First-principles data

orthorhombic MgGe2O4 [Imma, No. 74] was studied in MACE-MPA-0 (machine-learned potential), where its wavenumber of the lowest-lying optical phonon at the Brillouin zone centre (negative if imaginary) equals 128.8 1/cm.

monoclinic Mo4WS10 [Cm, No. 8] was studied in PET-OMat-S+D3(BJ) (machine-learned potential), where its wavenumber of the lowest-lying optical phonon at the Brillouin zone centre (negative if imaginary) equals 70.29 1/cm.

Within PBEsol, stannite-type HgCu2SiTe4 (-3.6% biaxial strain in the (001) plane) is found to have a wavenumber of the lowest-lying optical phonon at the Brillouin zone centre (negative if imaginary) of 33.76 1/cm.

Within PBE+D3(BJ), tetragonal Ag2LiSbI6 [P4/m, No. 83] is found to have a wavenumber of the lowest-lying optical phonon at the Brillouin zone centre (negative if imaginary) of -52.95 1/cm.

Within PBEsol, Li2MgHg [Fm-3m] is found to have a wavenumber of the lowest-lying optical phonon at the Brillouin zone centre (negative if imaginary) of 148.3 1/cm.

Within PBE+D3(BJ), hexagonal Al2SeS [P-6m2, No. 187] is found to have a wavenumber of the lowest-lying optical phonon at the Brillouin zone centre (negative if imaginary) of 25.57 1/cm and a one-third of the trace of the high-frequency dielectric tensor of 6.413.

Within SevenNet-l3i5 (machine-learned potential), rhombohedral Ge2S3Te [R-3m, No. 166] is found to have a wavenumber of the lowest-lying optical phonon at the Brillouin zone centre (negative if imaginary) of 46.10 1/cm.

NbCo2 [Fd-3m] was studied in PBEsol, where its wavenumber of the lowest-lying optical phonon at the Brillouin zone centre (negative if imaginary) equals -77.25 1/cm.

Within MACE-MPA-0 (machine-learned potential), tetragonal Pb2SeTe [P4mm, No. 99] (+0.5% uniaxial strain along [001]) is found to have a wavenumber of the lowest-lying optical phonon at the Brillouin zone centre (negative if imaginary) of -39.98 1/cm.

Within PBE, rhombohedral ZnMgO2 [R3m, No. 160] (+1% biaxial strain in the (0001) plane) is found to have a wavenumber of the lowest-lying optical phonon at the Brillouin zone centre (negative if imaginary) of 123.0 1/cm and a one-third of the trace of the high-frequency dielectric tensor of 3.864.

Within PBEsol, tetragonal Al5P2As3 [I-4m2, No. 119] (-2% uniaxial strain along [100]) is found to have a wavenumber of the lowest-lying optical phonon at the Brillouin zone centre (negative if imaginary) of 72.50 1/cm, a one-third of the trace of the high-frequency dielectric tensor of 9.020 and a directionally averaged long-wavelength refractive index of 3.003.

Within PET-OMat-S+D3(BJ) (machine-learned potential), monoclinic H4MgZnO4 [C2/m, No. 12] (+1.5% uniaxial strain along [010], other dimensions held) is found to have a wavenumber of the lowest-lying optical phonon at the Brillouin zone centre (negative if imaginary) of 142.4 1/cm.

Within PBEsol, tetragonal HfSiS [P4/nmm, No. 129] (+2% biaxial strain in the (001) plane) is found to have a wavenumber of the lowest-lying optical phonon at the Brillouin zone centre (negative if imaginary) of 94.75 1/cm.

CuPt-ordered In2PAs was studied in LDA, where its wavenumber of the lowest-lying optical phonon at the Brillouin zone centre (negative if imaginary) equals 46.53 1/cm.

trigonal Bi2Pb2Ca [P-3m1, No. 164] was studied in PET-OMAD-S (machine-learned potential), where its wavenumber of the lowest-lying optical phonon at the Brillouin zone centre (negative if imaginary) equals 33.53 1/cm.

Within PBE+D3(BJ), tetragonal AuI [P4_2/ncm, No. 138] is found to have a wavenumber of the lowest-lying optical phonon at the Brillouin zone centre (negative if imaginary) of 18.63 1/cm.

Within SevenNet-0+D3(BJ) (machine-learned potential), trigonal InScYN3 [P3m1, No. 156] is found to have a wavenumber of the lowest-lying optical phonon at the Brillouin zone centre (negative if imaginary) of 108.9 1/cm.

AuAg2NiIn [R3m] was studied in SevenNet-l3i5 (machine-learned potential), where its wavenumber of the lowest-lying optical phonon at the Brillouin zone centre (negative if imaginary) equals 38.84 1/cm.

A 2D sheet of C (-1% uniaxial strain in its plane, at right angles to a shortest lattice vector) was studied in MACE-MPA-0 (machine-learned potential), where its wavenumber of the lowest-lying optical phonon at the Brillouin zone centre (negative if imaginary) equals 707.8 1/cm.

CsHgSb [P63/mmc] was studied in PBE, where its wavenumber of the lowest-lying optical phonon at the Brillouin zone centre (negative if imaginary) equals 23.92 1/cm.

Mn6InSnC2 [P4/mmm] was studied in SevenNet-0 (machine-learned potential), where its wavenumber of the lowest-lying optical phonon at the Brillouin zone centre (negative if imaginary) equals 46.84 1/cm.

trigonal Cd4S2SeTe [P3m1, No. 156] was studied in MACE-MPA-0 (machine-learned potential), where its wavenumber of the lowest-lying optical phonon at the Brillouin zone centre (negative if imaginary) equals 26.22 1/cm.

tetragonal ZnPb2F6 [I4/mmm, No. 139] was studied in LDA, where its wavenumber of the lowest-lying optical phonon at the Brillouin zone centre (negative if imaginary) equals -51.86 1/cm.

Within PBE, tetragonal SnZr2Sr3O9 [P4/mmm, No. 123] is found to have a wavenumber of the lowest-lying optical phonon at the Brillouin zone centre (negative if imaginary) of -40.54 1/cm.

Within optB88-vdW, trigonal Cu2ClBr [P3m1, No. 156] is found to have a wavenumber of the lowest-lying optical phonon at the Brillouin zone centre (negative if imaginary) of -29.66 1/cm.

Within PET-OMat-S (machine-learned potential), perovskite SnBaO3 is found to have a wavenumber of the lowest-lying optical phonon at the Brillouin zone centre (negative if imaginary) of 118.2 1/cm.

Within MACE-MPA-0 (machine-learned potential), Ni3SO6 [R3] (remark: not the ground state) is found to have a wavenumber of the lowest-lying optical phonon at the Brillouin zone centre (negative if imaginary) of 178.6 1/cm.

hexagonal SnCaLi [P-6m2, No. 187] was studied in PBEsol, where its wavenumber of the lowest-lying optical phonon at the Brillouin zone centre (negative if imaginary) equals 66.41 1/cm.

Al2AsSb [R3m] was studied in r²SCAN, where its wavenumber of the lowest-lying optical phonon at the Brillouin zone centre (negative if imaginary) equals 61.80 1/cm.

cubic SrHF [F-43m, No. 216] was studied in LDA, where its wavenumber of the lowest-lying optical phonon at the Brillouin zone centre (negative if imaginary) equals 235.9 1/cm, its one-third of the trace of the high-frequency dielectric tensor equals 2.887, its directionally averaged long-wavelength refractive index equals 1.699 and its ne − no equals 0.000.

hexagonal GaCuO2 [P6_3/mmc, No. 194] (on the lattice of CuInO2) was studied in PBEsol, where its wavenumber of the lowest-lying optical phonon at the Brillouin zone centre (negative if imaginary) equals 51.11 1/cm.

Within PET-OMat-S (machine-learned potential), Ba2Sc2MnO6 [I4/mmm] is found to have a wavenumber of the lowest-lying optical phonon at the Brillouin zone centre (negative if imaginary) of -221.2 1/cm.